At the HSE06-D3(BJ)//r2SCAN+rVV10 with a CCSD(T) cluster correction level, the etch step (*O)3SiF + H2O(g) → (*O)2SiF(OH) + *OH (H2O breaking the Si-O back bond) on α-cristobalite SiO2(101) at 4.9 NH2/nm² (1.63 nm² cell) (remark: r2SCAN+rVV10 missed its lab check on barriers; the surface is metastable, as it has a lower form) shows an activation energy Ea with respect to the adsorbed reactant state of 1.65 eV, an ETS (relative to separated reactants) of 1.17 eV and a reverse activation energy of 1.22 eV.
According to HSE06-D3(BJ)//r2SCAN+rVV10, the reaction Al(CH3)2* → AlCH3* + CH3* (decomposition of an adsorbed fragment; the group's CH3 moves to a surface Ge atom that is three or more bonds from its site, and its Al atom bonds to a surface Ge atom that is two bonds from its site) at the two atoms of one dimer (Ge-Al(CH3)2 and Ge-CH3) on otherwise adsorbate-free Ge(001)-(2×1) (2.56 nm² cell) (remark: r2SCAN+rVV10 missed its lab check on barriers; a state with two lone dangling bonds may have a lower, spin-polarized form) has an activation energy Ea of 0.61 eV and a reverse activation energy of 0.67 eV.